DFT results

We ran DFT-PBEsol on Ag replacing Cu in rhombohedral Cu$_{3}$Na$_{2}$KP$_{2}$ [No. 166] (1 of 12 replaced) and found that its theoretical maximum bandgap in the neighbourhood of the Fermi energy is 0.469 eV and its theoretical energy gap between occupied and unoccupied states is 0.469 eV.
We ran DFT-PBEsol on a neutral vacancy on the Hf sublattice (site 1 of 2) in orthorhombic NbZrHf$_{2}$N$_{4}$ [No. 25] (supercell size: 32 atoms) and found that its DOS within ~0.4 eV of E$_{F}$ is 0.306 states/eV per atom.
We ran DFT (r2SCAN) on tetragonal Pd$_{3}$Mo(100) [No. 139] (7.7 Å thick film) and found that its surface energy per unit area is 2.19 J m⁻².
We ran WC on orthorhombic GaAlSc$_{6}$O$_{2}$ [No. 69] (remark: doubtful: it includes the strain energy of another functional's geometry) and found that its Sc$_{3}$GaO–Sc$_{3}$AlO mixing energy (Pmmm endmembers as reference) is 1.893 meV per atom.
We ran DFT-PBEsol on Sc substituting for Ni in NiSi2 [Fm-3m] (1 in 8) and found that its DOS within ~0.4 eV of E$_{F}$ is 0.334 states/eV per atom.
When rhombohedral Co$_{2}$Ir$_{2}$Ru(10$\bar{1}$1) [No. 166] (9.1 Å thick film) is calculated with r2SCAN+rVV10, the vacuum work function is 4.99 eV.
We ran DFT-PBEsol on a (100)-oriented film of GaZnCuIr (~10 Å thick, outermost Cu replaced by Ag) and found that its vacuum work function is 4.58 eV.
We ran DFT (r2SCAN) on Ba replacing K in tetragonal CrNa$_{2}$KO$_{4}$ [No. 121] (1 of 4 replaced) and found that its length of lattice vector a is 5.750 Å, its c-axis length is 7.188 Å, its doped-site bond distance d$_{avg}$, averaged over the 8 nearest neighbours is 2.788 Å and its atomic volume change ΔΩ/Ω$_{0}$ is 0.921 %.
We ran rev-vdW-DF2 on Mo replacing W (site 3 of 3) in rhombohedral Al$_{2}$W$_{5}$C$_{3}$ [No. 166] (1 of 20 replaced) (remark: doubtful: it includes the strain energy of another functional's geometry) and found that its substitutional energy is -0.62 eV.
When a (010)-oriented film of NiSrF$_{4}$ (approximately 7 Å thick, indexed in the ordered unit cell, with H on the outermost F sites) is calculated with HSE12s, the electron affinity is 1.80 eV.
When Si replacing As (site 6 of 6) in monoclinic AlGaBAs$_{3}$ [No. 6] (1 of 24 replaced) is calculated with hybrid DFT (HSE06), the substitutional energy is 1.21 eV.
When a neutral vacancy on the Mg sublattice (next to 2 Cu, 1 Ir, 5 La and 4 Mg) in orthorhombic CuIrLa$_{2}$Mg$_{4}$ [No. 38] (supercell size: 24 atoms) is calculated with sX-LDA, the DOS within ~0.4 eV of E$_{F}$ is 0.572 states/eV per atom.
We ran PBEsol+DMFT on AgCuTl2Cl6 [I4/mmm] and found that its largest lasting magnetic moment of any d shell in the paramagnetic regime is 0.011 Bohr magnetons and its largest instantaneous d-shell magnetic moment is 0.321 Bohr magnetons.
When Rh4Co [C2/m] is calculated with EV93, the magnetic moment is 0.48 μB per atom.
We ran EAM (force field) on Fe2Co3Ni2 [C2/m] (remark: without LO-TO splitting) and found that its top zone-centre optical mode is 289 cm⁻¹.
We ran DFT-PBEsol on trigonal In$_{4}$P$_{3}$As [No. 156] and found that its theoretical minimum direct band gap is 0.278 eV.
When orthorhombic Zr$_{4}$N$_{4}$BrClI$_{2}$ [No. 42] is calculated with DFT (LDA) (remark: doubtful), the harmonic average of the effective mass of holes over crystal directions is 0.427 m₀.
We ran DFT (r2SCAN) on Sn replacing Pd in Cu3Au-type Cu$_{3}$Pd (1 of 8 replaced) and found that its substitutional energy is 0.29 eV.
We ran PET-OMat-S (machine-learned potential) on a neutral Y-on-Pt antisite (5-fold site) in tetragonal Al$_{4}$Pt$_{3}$TiY$_{2}$ [No. 115] (30-atom cell, μ$_{i}$ = μ$_{i}$(pure element)) and found that its E$_{form}$ is 4.35 eV.
We ran v2-sregTM on monoclinic Zn$_{2}$RuLa$_{4}$ [No. 12] and found that its theoretical energy band gap is 0.00 eV.
When monoclinic cadmium metastannate [No. 11] is calculated with SG4 (remark: doubtful), the harmonic average of the effective mass of holes over crystal directions is 0.783 m₀.
When a neutral vacancy on the Cu sublattice (site 3 of 3) in tetragonal SnGa$_{3}$Cu$_{4}$Sr$_{2}$ [No. 115] (30-atom cell, μ$_{i}$ = μ$_{i}$(pure element)) is calculated with PET-OMAD-S (machine-learned potential), the E$_{form}$ is 0.46 eV.
We ran SG4 on Ba3P2S8 [P-3m1] and found that its optical transition energy (median) is 6.123 eV.
We ran DFT-PBEsol on Al replacing Cu in β-CuPd (1 of 16 replaced) and found that its DOS within ~0.4 eV of E$_{F}$ is 0.721 states/eV per atom.
When tetragonal Mn$_{3}$NbTaTi [No. 139] is calculated with MACE-MPA-0 (machine-learned potential), the speed of sound (shear waves, polycrystal) is 3.071 km s⁻¹ and the Θ$_{D}$ (elastic) is 424.8 K.
We ran HSEsol on tetragonal TaTi$_{8}$(110) [No. 139] (6.1 Å thick film) and found that its theoretical energy band gap is 0.00 eV.
We ran DFT-PBEsol on Ru replacing Cu in stannite copper zinc tin sulfide (1 of 8 replaced) (remark: doubtful: the moment doesn't fit the electron count, so bands are partly filled on this k-mesh) and found that its total spin magnetic moment of the cell is 2.037 Bohr magnetons and its highest spin moment of any atom is 0.997 Bohr magnetons.
When orthorhombic CoMnB$_{2}$(010) [No. 26] (4.0 Å thick film) is calculated with hybrid DFT (HSE06) (remark: doubtful), the theoretical energy band gap is 0.29 eV.
When trigonal ZrHfCN(11$\bar{2}$0) [No. 156] (8.0 Å thick film) is calculated with optB88-vdW, the vacuum work function is 3.83 eV.
We ran AM05 on Ge replacing As in tetragonal MgBaAsF [No. 129] (1 of 8 replaced) (remark: doubtful: it includes the strain energy of another functional's geometry) and found that its substitutional energy is 2.02 eV.
When hexagonal GaYO$_{3}$ [No. 185] is calculated with hybrid DFT (HSE06), the enthalpy of formation is -2.86 eV/atom.
When a neutral vacancy on the C sublattice (next to 3 Nb and 3 Ta) in monoclinic Nb$_{3}$Ta$_{5}$C$_{4}$ [No. 8] (supercell size: 36 atoms) is calculated with r2SCAN+D3(BJ)-ATM, the DOS within ~0.4 eV of E$_{F}$ is 0.380 states/eV per atom.